DFT results

compound, symmetry, theory, total magnetic moment per atom [μB per atom]
Ag₃Ba₄Si₂₀ clathrate, -, MS2, 0.00
SnSc₁₇Se₁₈S₁₈, "P1̄, No. 2", r2SCAN, 0.00
Sn₂TlMg₂As₅, "C222, No. 21", r²SCAN+rVV10, 0.00
Nb₁₈Mg₇O₃₆, "P3̄m1, No. 164", r2SCAN, 0.00
MoTaThO₆, "P2₁/c, No. 14", r²SCAN+rVV10, 0.00
TaSnBaNaO₆, "P4/nmm, No. 129", r2SCAN, 0.00
RhZn₂TlSe₄, "P3m1, No. 156", HSE06, 0.00
CdHg₈PbTl₂K₄S₁₆, "F222, No. 22", r2SCAN, 0.00
PdLiF₆, "R3̄, No. 148", r²SCAN+rVV10, 0.12
ZnSrKSiC₆, "P6̄m2, No. 187", r2SCAN, 0.00
Pd₃Ni₃Mo₂W, "Ama2, No. 40", r2SCAN, 0.00
SnTiOs₂, "Fm3̄m, No. 225", r²SCAN+rVV10, 0.00
Li2ZnSiS4, Pmn21, r²SCAN+rVV10, 0.00
V2SiC, P63/mmc, r2SCAN, 0.00
SnTiZr₁₉Sb₁₂N₃, "P1, No. 1", r2SCAN, 0.00
CrMgB₄, "Immm, No. 71", r2SCAN, 0.00
Ti₂Ge₂N, "P6₃/mmc, No. 194", PBEsol, 0.00
Na2SrGeSb2(PO4)6, C2/c, r2SCAN, 0.00
HfCa₆S₈, "Fm3̄m, No. 225", r2SCAN, 0.00
RuCo₄₇Si₂₃B, "Pm, No. 6", r2SCAN, 0.53
Ir₈Ag₃Sr₉O₃₆, "R3, No. 146", r2SCAN, 0.05
Lu2ReRu3, P63/mmc, r2SCAN, 0.00
TaHf₂C₂N, "P6₃/mmc, No. 194", r2SCAN, 0.00
Ta₁₆CsSi₄Te₁₆, "P422, No. 89", r²SCAN+rVV10, 0.00